| formula | space group | system | theory | workfunction [eV] |
|---|---|---|---|---|
| CaCo2Sn2 | I4/mmm | (100) surface, 8.3 Å film | PBEsol | 4.10 |